## KYVBr6 [P-31c]
r²SCAN + SOC results
magnetic anisotropy constant: 0.0039 MJ/m³
magnetic anisotropy energy: 0.0073 meV per magnetic atom
spin magnetisation: 0.12 T